First-principles data

According to r2SCAN+rVV10, hole self-trapping in Ba₂SiSe₄ [P2₁/m] has an E_trap of 0.23 eV.
According to r2SCAN+rVV10, hole self-trapping in C₃H₄BN₂Cl₃ [P-1] has an E_trap of 0.29 eV, an energy level above the valence band maximum of 0.80 eV and a lattice deformation energy of 0.51 eV.